| Formula | Symmetry | Case | Theory | Remark | Result |
|---|---|---|---|---|---|
| 1T-tantalum carbosulfide | P-3m1 | neutral Vac_{Ta}, Ta-rich regime | r2SCAN+rVV10 | - | formation energy 5.47 eV |
| CuGa2AsTe2 | I-4m2 | N_{Te} | DD-RSH-CAM | - | acceptor ionization energy (-/0) 0.03 eV; (-/0) level's depth below the conduction band minimum 1.14 eV |
| 4H-SiC | P63mc | Ge on Si's site next to vanadium (V, which isn't a vacancy) on Si's site | HSE06 | - | binding energy of the complex ((Ge_{Si}–V_{Si})⁺ formed from Ge_{Si}⁰ + V_{Si}⁺, isolated defects minus complex) 0.02 eV; binding energy of the complex ((Ge_{Si}–V_{Si})⁰ formed from Ge_{Si}⁰ + V_{Si}⁰, isolated defects minus complex) 0.01 eV; binding energy of the complex ((Ge_{Si}–V_{Si})⁻ formed from Ge_{Si}⁰ + V_{Si}⁻, isolated defects minus complex) -0.03 eV |
| Sr2CuF6 (110) surface | Cmce | terminated by half a layer of F over Sr | r²SCAN | - | theoretical surface band gap 2.58 eV |
| Cs2Ge2Se5 | C2/c | (110) surface, ending in Cs over Se and 2 Se | r2SCAN+rVV10 | - | surface relaxation Δz of the outer Cs atoms (relative to the slab center, outward positive) -0.36 angstrom |
| tetragonal double perovskite barium yttrium tantalate | - | K_{Ba} | r2SCAN with HSE06 band edges | - | photoluminescence linewidth at 300 K for recombination of a conduction-band electron with the defect in charge state 0 0.70 eV |
| VOF3 (vanadyl trifluoride) | P2_1/c | (001) surface plane, terminated by F over F | r2SCAN+rVV10 | - | surface relaxation Δz of the outer F atoms (relative to the slab center, outward positive) 0.00 angstrom |
| MgGa2 (0001) surface | P6_3/mmc | terminated by half a layer of Mg over Ga | r²SCAN | - | azimuthally averaged tensile surface stress 0.8 N/m |
| Li4Ca(BO3)2 | Pnnm | F_{O}, Wyckoff site 4g, x = 0.25, y = 0.86, z = 0 | r2SCAN with HSE06 band edges | further charges may be stable | emission FWHM at 300 K for hole capture in charge state -1 1.13 eV |
| AlSiO3 | P-31m | - | r2SCAN with HSE06 band edges | - | p-type limit of EF − EV 1.76 eV; n-type pinning energy below the conduction band minimum 2.44 eV |
| Sr3Ca3Au4 (010) surface | Amm2 | terminated by Sr over SrCaAu2 | r²SCAN | - | E_vac − EF 2.64 eV |
| AgCdAlTe3 | Cm | Vac_{Ag} | HSE06 | - | acceptor ionization energy (-/0) 0.08 eV; (-/0) level's depth below the conduction band minimum 1.24 eV |
| In2(CN2)3 | R-3c | Zn_{In}, assuming phase equilibrium with the bulk decomposition products | r2SCAN with HSE06 band edges | further charges may be stable | formation energy ΔEf with the Fermi level at the center of the bandgap 1.44 eV |
| SrTm2O4 (001) surface | Pnma | terminated by O over O and Sr, from the bulk band edges | r²SCAN | 4f levels left out | VBM depth below vacuum 5.63 eV |
| KBOF2 | P21/c | Pr on K's site, site 4e at 0.35 0.72 0.85 | DD-RSH-CAM | further charges may be stable; 4f levels left out | (+/2+) level relative to the valence band maximum 7.71 eV; (+/2+) level's depth below the conduction band minimum 4.33 eV; (0/+) level relative to the valence band maximum 9.64 eV; donor ionization energy (0/+) 2.41 eV |
| ZrSiO4 (zirconium(IV) silicate) | I4_1/amd | N_{O}–La_{Zr} | r²SCAN | La_Zr–N_O(+5) may not be converged; the host may rearrange around La_Zr–N_O(+5); N_O(+5) can rearrange into a lower defect; N_O(+5) may not be converged; the host may rearrange around N_O(+5) | binding energy of the complex ((La_{Zr}–N_{O})⁵⁺ formed from La_{Zr}⁰ + N_{O}⁵⁺, isolated defects minus complex) 0.38 eV |
| Cu4Ge (101) surface | I4/m | terminated by Cu over Cu and Ge | r²SCAN | - | surface energy σ 1.43 J/m^2 |
| SmMoO4Cl | C2/m | neutral Cl vacancy, Cl-rich | r²SCAN | - | formation energy 3.16 eV |
| BaTi2O5 (BT2) | Pnma | (001) surface plane, terminated by O over Ba | r²SCAN | - | surface relaxation Δz of the outer O atoms (relative to the slab center, outward positive) -0.24 angstrom |
| apatite-type strontium vanadate fluoride | - | H_{i} | HSE06 | - | (0/+) level relative to the valence band maximum 3.71 eV; donor ionization energy (0/+) 1.96 eV; acceptor ionization energy (-/0) 4.92 eV; (-/0) level's depth below the conduction band minimum 0.74 eV |
| hafnon (hafnium(IV) silicate) | - | Vac_{Hf}–F_{O} | HSE06 | F_O–v_Hf(-5) has rearranged away from the named sites; the host may rearrange around F_O–v_Hf(-5); F_O–v_Hf(-5) may not be converged; the host may rearrange around F_O(-1); v_Hf(-4) may not be converged | binding energy of the complex ((F_{O}–Vac_{Hf})⁵⁻ formed from F_{O}⁻ + Vac_{Hf}⁴⁻, isolated defects minus complex) -0.45 eV |
| TcP3 | Pnma | - | r²SCAN | - | E_f -0.53 eV per atom |
| theta-aluminium oxide | - | Mg_{Al}–Hf_{Al} | PBE0 | - | binding energy of the complex ((Hf_{Al}–Mg_{Al})⁺ formed from Hf_{Al}⁺ + Mg_{Al}⁰, isolated defects minus complex) 0.25 eV; binding energy of the complex ((Hf_{Al}–Mg_{Al})⁰ formed from Hf_{Al}⁺ + Mg_{Al}⁻, isolated defects minus complex) 0.67 eV; binding energy of the complex ((Hf_{Al}–Mg_{Al})⁻ formed from Hf_{Al}⁰ + Mg_{Al}⁻, isolated defects minus complex) 0.18 eV; binding energy of the complex ((Hf_{Al}–Mg_{Al})²⁻ formed from Hf_{Al}⁻ + Mg_{Al}⁻, isolated defects minus complex) -0.17 eV |
| BaPd(PO4)2 | C2/m | N_{O}, Wyckoff 8j, x = 0.01, y = 0.26, z = 0.31 | r2SCAN with HSE06 band edges | - | ZPL energy for hole capture by the -1 charge state 2.44 eV; relaxation energy E_rel (hole capture, initial charge -1) 0.68 eV; mean energy of the phonons coupled to hole capture by a centre of charge -1 76 meV; lower limit on the Huang–Rhys factor for hole capture by a center of charge -1 8.9; ΔEb (classical, nonradiative hole capture, q = -1) 1.14 eV; emission peak energy for radiative hole capture in charge state -1 1.76 eV |